Computed values

Formula, Symmetry, Case, Functional, Mean distance to the nearest neighbour [Å], Distance between the film's outermost nuclei [Å], Shortest distance between two atoms [Å]
Ti5GaSb2, I4/mcm, "(101)-oriented surface, film thickness 4.6 Å", r²SCAN, 2.669, 3.463, 2.574
TiRuP, P-62m, "(10-10)-oriented surface, film thickness 5.4 Å", r²SCAN, 2.420, 3.972, 2.345
Pb4SnSTe4, Cm, "(010)-oriented surface, film thickness 9.1 Å", PBEsol, 2.921, 7.190, 2.589
Al2AsSb, P3m1, "(11-20)-oriented surface, film thickness 8.3 Å", HSE06, 2.506, 7.154, 2.396